Computed values

formula, case, theory, "lower bound on ν‡ (imaginary mode, absolute value) [1/cm]"
H-covered Si(110), "reaction Si3H8(g) + H* → Si2H5* + SiH4(g) (exchange with a surface group; the molecule's Si atom gives one of its own H atoms to the leaving group, and takes the surface's) at a surface Si atom, 1.25 nm² cell", r2SCAN+rVV10, 69